{"compound": "Cu", "space_group": "No. 225", "system": "strained along the (100) plane normal, no lateral cell relaxation", "method": "r2SCAN meta-GGA", "remark": "past the first instability in r2SCAN", "true tensile stress at 15% strain [GPa]": 20.4}